formula & space group & theory & compression modulus [GPa] \\
\hline
AlHgCsCl6 & P312 & GGA-PBEsol & 18 \\